{"formula": "Sn₃Ge₂Se₁₀", "sg": "#2", "case": "neutral missing Se atom (v_{Se}) (site 4 of 5), 30-atom supercell", "xc": "HSE06+D3(BJ)", "calculated maximum gap around the Fermi energy [eV]": 0.497, "calculated gap between the highest occupied and lowest unoccupied levels [eV]": 0.000}
{"formula": "tantalum hemicarbide", "sg": "#62", "xc": "r2SCAN", "density of states within about 0.4 eV of the Fermi energy [states/eV per atom]": 0.223, "GH [GPa]": 160.2, "Hill-averaged Young's modulus [GPa]": 402.3, "Poisson's ratio νH in the Hill approximation": 0.255, "polycrystalline P-wave velocity [km s⁻¹]": 5.699, "transverse elastic wave velocity in the polycrystal [km s⁻¹]": 3.266}